Computed values

ωB97M-V//ωB97X-D3(BJ) run on gas-phase dissociative electron attachment e⁻ + MnCp(CO)2(OH2) → MnCp(CO)(OH2)⁻ (as loosely held pieces) + CO (remark: not checked against measurements; the double hybrid and the other functionals disagree; spin-contaminated) finished: thermodynamic threshold energy at 0 K = 0.49 eV
r²SCAN+rVV10 run on alpha-cristobalite SiO2 (101) surface carrying 4.9 × 10¹⁴ single silanols/cm², band of the O-H stretch of OH bonded to Hf and Si (one mode per cell) at the reacting site after the step O-Hf(NEtMe)(OH)2* + H2O → O-Hf(OH)3* + HNEtMe (earlier: Hf(NEtMe)4 binds at O-H and loses NEtMe as HNEtMe, then H2O replaces the grafted group's NEtMe with OH, releasing HNEtMe (twice)), in-plane cell area of 1.6 nm² (remark: such values missed their lab check in r2SCAN+rVV10; the product may have lower forms) finished: wave number (harmonic) = 3692 cm-1, anharmonicity-corrected wavenumber (Morse model) = 3502 cm-1, harmonic frequency ω of the deuterated analog (D for H) = 2688 cm-1
HSE06 on r²SCAN geometries run on amorphous 1:1:4 indium-gallium-zinc oxide, O atom (bonded to 4 Zn; 2.86 Å from the defect) at an O vacancy holding one H (charge -1; as H on metal; the missing O was bonded to 1 In and 2 Zn; nearest metals Zn at 1.6 Å, Zn at 1.8 Å, In at 1.8 Å, Zn at 2.8 Å and In at 2.9 Å) (remark: such values missed their lab check; a learned potential made the glass; metals trap two of the electrons, and in HSE06 such forms are almost never as stable as charge +1) finished: ¹⁷O quadrupole coupling C_Q (eQV_zz/h) = -3.01 MHz
r²SCAN+rVV10 run on short-circuited IrO2(100)/Hf0.5Zr0.5O2(001)/IrO2(100) capacitor with a polar Pca2_1 film and O-terminated electrodes, 8 cation planes thick, ordered alloy, rutile IrO2 strained to fit the film, abrupt single-domain model, polarization counted from cubic fluorite, with 1/2 N added for each outermost cation at its top interface, at the bottom electrode (remark: this method missed its lab check; an electrode reconstructed; includes any change in the interface's bonding) finished: ΔΦB for electrons (P away from electrode − P toward electrode) = 1.95 eV, effective interfacial screening length = 0.215 Å
DD-PBE0 on HSE06 geometries run on HZO in Pc, Al replacing Zr complexed with La replacing Hf (AlZr–LaHf), polar orthorhombic phase, Hf and Zr in alternate (001) planes, charge -1, spin 1/2, about C1 symmetry, nucleus: Hf with 7 O at 2.05 to 2.27 Å, 2.11 Å from the atom with the most spin (remark: this charge is never the stable one) finished: spin density integrated over the atom's Voronoi cell = -0.016 electrons
LAK on r²SCAN geometries run on amorphous In-Ga oxide (In:Ga = 2:1), In atom (bonded to 4 O at 1.99 to 2.20 Å), defect-free, quenched sample 5 (remark: such values missed their lab check, which had only other elements; a learned potential made the glass) finished: ¹¹⁵In NMR quadrupolar coupling parameter C_Q = -345 MHz
r²SCAN-D4/SMD//B3LYP-D4 run on GeH2(OH)–SeGeH3 + H3O⁺(aq) (Ge–Se acid hydrolysis, GeSe cluster model), plus 3 explicit H2O, etchant conc. 1 M, proceeding associatively (remark: this method missed its lab check; in ωB97M-V/SMD it lies below a neighboring minimum, so is no barrier from that side; probably too high, as the hydronium must stay beside the bond) finished: Gibbs free energy of TS3 (Ge-Se bond cleavage and H transfer) relative to the separated reactants at 25 °C = 66.8 kJ/mol
r²SCAN run on interstitial B at the Σ5 (210)[001] symmetric tilt grain boundary in CsCl-type NiAl, GB doped with 1 B per 0.37 nm², tension along z (GB normal) at 0 K, εxx = εyy = 0, 88-site bicrystal, min. width 5.7 Å, inter-GB distance 14 Å, εzz referred to the undoped bicrystal length, σzz > 0 for tension finished: stress along the loading direction at 0% strain = -2.0 GPa, stress along the loading direction at 3% strain = 5.3 GPa, stress along the loading direction at 6% strain = 10.6 GPa, stress along the loading direction at 9% strain = 15.1 GPa, stress along the loading direction at 12% strain = 18.5 GPa, stress along the loading direction at 12.75% strain = 19.0 GPa